Calculated properties

Compound, Space group, Method, Remark, Net moment [μB/atom]
calcium zinc nitride (CaZn2N2), "P-3m1, No. 164", r²SCAN, -, 0.00
strontium vanadium oxide (SrV2O5), "Pmmn, No. 59", r2SCAN+U, -, 0.00
ZnLi2SiTe4, "I-4, No. 82", r2SCAN+rVV10, -, 0.00
P4S9, P21/c, r2SCAN+rVV10, -, 0.00
HfCu2P2, P-3m1, r²SCAN, -, 0.00
BaSiTeO6, "P312, No. 149", r²SCAN, -, 0.00
bismuth telluride (Bi8Te3), "R-3m, No. 166", rev-vdW-DF2, -, 0.00
LaHfRh, P4/nmm, r²SCAN, -, 0.00
CuTiF6, P-1, r2SCAN+U+rVV10, -, 0.00
PdCdTeO6, "P-31c, No. 163", r2SCAN+rVV10, -, 0.00
zirconium cobalt silicide (ZrCoSi), "Pnma, No. 62", r²SCAN, the magnetic order is undecided, 0.27
CdMg2TeSe2, "Cmc21, No. 36", HSEsol, -, 0.00
CaCuO2, P4/mmm, r²SCAN, -, 0.00
Mn-Fe-Al compound MnFe6Al3, "P21/m, No. 11", r²SCAN, -, 1.78
Ba2InOsO6, Fm-3m, HSE, -, 0.00
beta-Ga2Se3, -, r2SCAN+rVV10, -, 0.00
Sc4PS3, "Pm-3m, No. 221", r²SCAN, -, 0.00
Heusler ScPd2Sn, Fm-3m, r2SCAN+rVV10, -, 0.00
La3InO6, Cmc21, r²SCAN, -, 0.00
strontium zirconium fluoride (SrZrF6), "Cmme, No. 67", r²SCAN, -, 0.00
Ti-Pd-Cu compound Ti2Pd2Cu, "Cmcm, No. 63", r²SCAN, the magnetic order is undecided, 0.04
sodium nickel oxide (Na5Ni9O16), "P2/m, No. 10", r2SCAN+U, -, 0.17
Mg-Co-Zn compound MgCoZn, "P4122, No. 91", r²SCAN, -, 0.00
ordered AgGaTe1.5S0.5, "C2, No. 5", HSE06+D3, -, 0.00
PN5S3F2, "R3m, No. 160", r2SCAN+rVV10, -, 0.00
CuAg2AsSe4, "I-4, No. 82", r²SCAN, -, 0.00
Sc4AsS3, "I4/mmm, No. 139", r2SCAN+rVV10, -, 0.00
copper manganese selenide (Cu4MnSe4), "I-42m, No. 121", r²SCAN, -, 0.35
Zr-Sn compound ZrSn, "Fm-3m, No. 225", r2SCAN+rVV10, -, 0.00
gadolinium indium oxide (Gd3InO6), "Ia-3, No. 206", HSE, -, 0.00
FeB-type HfSi, -, GGA-PBEsol, -, 0.00
Fe5P4O16, "P-1, No. 2", r2SCAN+U, -, 0.00